Q: What does r²SCAN + SOC give for monoclinic C7H15N3O5 [P21, No. 4]?
A: The r2SCAN E_g w/ SOC is 5.43 eV.

Task: estimate the r²SCAN + SOC result for monoclinic CH7N9 [P21/c, No. 14].
Answer: r2SCAN E_g w/ SOC 4.93 eV

Q: What does r²SCAN + SOC give for monoclinic lead scandium antimonate (Pb2ScSbO6) [C2/c, No. 15]?
A: The r2SCAN E_g w/ SOC is 2.93 eV.

Task: estimate the r²SCAN + SOC result for MgBe2TeO6 [C2/c].
Answer: r2SCAN E_g w/ SOC 3.15 eV